Calculated properties

formula  system  theory  remark  E_ads for reactive adsorption from the gas phase (negative if exothermic) [eV]
CH2 adsorbed on α-quartz SiO2(0001) with 9.7 geminal silanols per nm²  coverage 0.70 per nm², reacted: CH3O (with OH from the surface, on Si)  HSE06-D3//r2SCAN+rVV10  the same calculation in r2SCAN+rVV10 missed its lab check; other products may be lower  -2.76
trifluoroacetylacetone (enol) adsorbed on Si(100)-(2×1), with one H on each dimer atom  coverage 0.85 per nm², reacted: C5H6O2F3 (with H from the surface, on Si), 1 O-H bond opened and 1 O-H bond formed  rev-vdW-DF2//r2SCAN+rVV10  not checked against measurements; other products may be lower  -1.24